r²SCAN gives Hf₂W [#139] a mass per unit volume of 15.03 g cm⁻³, a mean nearest-neighbour distance of 2.850 Å, a length of lattice vector a of 3.384 Å, a lattice constant c of 10.44 Å and an average distance from the Hf site to its 14 nearest neighbors of 3.178 Å.

HSE06 gives PdNi2Zn [P4/mmm] an average volume per atom of 13.2 Å^3/atom.